First-principles data

B$_{2}$BaGeO$_{6}$ (#148) was studied in SCAN+rVV10, where its formation energy equals -2.68 eV per atom.
ordered Hf$_{1.5}$Zr$_{0.5}$InC (#164) was studied in MS-PBEl (remark: doubtful: it includes the strain energy of another functional's geometry), where its formation energy equals -0.78 eV per atom.
Within RPA@PBEsol, RuCo (Pmma) (remark: doubtful: it includes the strain energy of another functional's geometry) is found to have a formation energy of 0.13 eV per atom.
Within RPA@r²SCAN, HfTaZr (Imma) (remark: doubtful: it includes the strain energy of another functional's geometry) is found to have a formation energy of 0.33 eV per atom.
ordered AlP$_{0.625}$As$_{0.375}$ (#6) was studied in HSE06 hybrid DFT, where its formation energy equals -0.69 eV per atom.
Within HSE06 hybrid DFT, BiCs$_{2}$I$_{6}$Li (#225) is found to have a formation energy of -1.23 eV per atom.
Within DFT-LDA, AsAuO$_{4}$ (#15) (remark: doubtful: it includes the strain energy of another functional's geometry) is found to have a formation energy of -0.86 eV per atom.
Within DFT (PBEsol), Hf$_{3}$N$_{4}$ (#12) is found to have a formation energy of -1.74 eV per atom.
WPd6Ga (P4/mmm) was studied in DFT (PBEsol), where its formation energy equals -0.29 eV per atom.
Within DFT-LDA, HgPb$_{2}$S$_{3}$ (#139) (remark: doubtful: it includes the strain energy of another functional's geometry) is found to have a formation energy of -0.41 eV per atom.
MnPt$_{5}$ (#123) was studied in DFT (PBEsol) (remark: not the ground state), where its formation energy equals -0.11 eV per atom.
ordered BeSn$_{0.5}$Ge$_{0.5}$As$_{2}$ (#82) was studied in MACE-MPA-0 (machine-learned potential), where its formation energy equals -0.17 eV per atom.
Cl$_{2}$N$_{3}$SSeTi (#2) was studied in MACE-MPA-0 (machine-learned potential) (remark: doubtful: it includes the strain energy of another functional's geometry), where its formation energy equals -0.39 eV per atom.
Within HSE06 hybrid DFT, ordered Ge$_{0.8}$Si$_{0.2}$C (#160) (remark: doubtful: it includes the strain energy of another functional's geometry) is found to have a formation energy of 0.85 eV per atom.
Within DFT-LDA, In$_{3}$Pd$_{2}$PtTi$_{3}$ (#189) (remark: doubtful: it includes the strain energy of another functional's geometry) is found to have a formation energy of -0.49 eV per atom.
Within rVV10, AmNTe (#129) is found to have a formation energy of -0.94 eV per atom.